Calculated properties

the study of adsorption in HSE06 (starting from r2SCAN+rVV10's structures) run on LiTeBr4 (space group P-1), (101) face, slab: large finished: adsorption energy E_ads of CO calculated with the HSE06 hybrid functional = -0.21 eV
r2SCAN+rVV10 run on ordered CdSn0.5Si0.5P2 (space group I-4), (121) face finished: surface energy γ = 0.95 J/m^2
the study of adsorption in HSE06+D4 (starting from r2SCAN+rVV10's structures) run on sulvanite-type copper tantalum telluride, (100) face finished: oxygen adsorption energy E_ads at the HSE06-D4 level = 1.32 eV, sulfur adsorption energy E_ads at the HSE06-D4 level = 0.39 eV, HSE06-D4 adsorption energy of O relative to that of S = 0.927 eV
G₀W₀@r2SCAN run on ordered ZnSe0.5S0.5 (space group P-4m2) finished: theoretical E_g^QP (G₀W₀) = 3.13 eV